Calculations on CdTiN$_2$ (No. 33) (same cell size and shape as ZnTiN$_2$) with SG4 yield a hole effective mass m$_h$* harmonically averaged over directions of 1.298 mₑ.

Calculations on TaTi3Bi2P2 (P3m1) with PET-MAD-S 1.6 (machine-learned potential) yield a second-order elastic constant C$_{44}$ of 97.63 GPa, a VRH Poisson's ratio of 0.253, a longitudinal acoustic velocity (polycrystalline average) of 4.818 km s⁻¹, a speed of sound (shear waves, polycrystal) of 2.771 km s⁻¹ and an elastic-constant Debye temperature T$_D$ of 344.8 K.

Calculations on SrNiH$_6$ (No. 166) with DFT-PBEsol yield an imaginary part of the refractive index at 193 nm of 0.885, a n$_∞$ (orientational average) of 2.425 and a birefringence (n$_e$ − n$_o$) of 0.144.

Calculations on Cs$_2$SO$_3$ (No. 164) with DFT-PBEsol yield a speed of sound (shear waves, polycrystal) of 1.371 km s⁻¹ and an elastic-constant Debye temperature T$_D$ of 161.4 K.

Calculations on Hf$_2$Nb$_2$WC$_5$ (No. 166) with PET-OMAD-S (machine-learned potential) yield an E$_{rel}$ (reference: R3m ordering, 20% unlike pairs) of -26.86 meV atom⁻¹.

With PBEsol+D3, we obtain for triclinic tetrathiafulvalene (C$_6$H$_4$S$_4$) (at 3 gigapascals) a hole effective mass m$_h$* harmonically averaged over directions of 1.919 mₑ.

With SOGGA, we obtain for B1 YN ((110) biaxial strain, ε = -1.6%) a strain-induced change in total energy of 9.137 meV atom⁻¹ and a ⟨σ$_∥$⟩ (tension positive) of -6.482 GPa.

Calculations on Sc$_2$Fe$_7$ (No. 12) with PET-OMat-S (machine-learned potential) yield a lowest zone-center optical phonon frequency (negative if imaginary) of 120.2 cm-1.